Calculated properties

We ran r²SCAN on an additional calcium atom in the amorphous La2O3 matrix (q = +2, average of the lowest-energy sites of the cells) (remark: this method missed its lab check; a learned potential made the glass) and found that its dNN of Ca is 2.23 Å.